Calculated properties

* Ti8SiC3 (R-3m), Zr-for-Ti substitution (3-fold site), 1 of 16 replaced: HSE06 D(E) averaged from about 0.4 eV below to about 0.4 eV above EF 0.422 states/eV per atom
* Ca2Pt3AgGe4 (P-4m2), neutral Pt-on-Ge antisite defect (site 1 of 3), 30-atom cell, μi = μi(pure element): HSE06 (remark: doubtful: it includes the strain energy of another functional's geometry) defect formation energy 0.45 eV